Calculated properties

- N-site W substitutional in a freestanding hexagonal BN sheet: hybrid DFT (HSE06) (remark: such sites, shapes and spins missed their lab check) nearest-neighbor distance of the W atom (to B) in the +1 charge state 1.97 Å, net atomic charge of W from Bader analysis, charge state +1 0.44 e, net magnetic moment from spin at q = 0 3 Bohr magnetons, nearest-neighbor distance of the W atom (to B) in the 0 charge state 2.13 Å, net atomic charge of W from Bader analysis, charge state 0 0.28 e, net magnetic moment from spin at q = -1 2 Bohr magnetons